[r2SCAN, with a whole hole] BaLa27As26 (space group Pm-3m), element: As, hole: whole: As K-edge energy at the first inflection point (full core hole) = 11887.3 eV, energy of the first absorption maximum at the arsenic K edge in the full-core-hole (FCH) approximation = 11888.7 eV, As K-edge XANES first-peak cross section (full core hole) = 0.0268 Mb, photon energy of the most intense As 1s NEXAFS resonance with a full core hole = 11888.7 eV